First-principles data

| Compound | Theory | Remark | H(products) − H(reactants) at 298 K [kJ mol⁻¹] |
|---|---|---|---|
| gas-phase formation of WH$_{2}$Cl$_{4}$ and BH$_{2}$Cl from WHCl$_{5}$ and BH$_{3}$ via ligand exchange | r²SCAN-D4//ωB97X-D3(BJ) | not checked against measurements | -59.5 |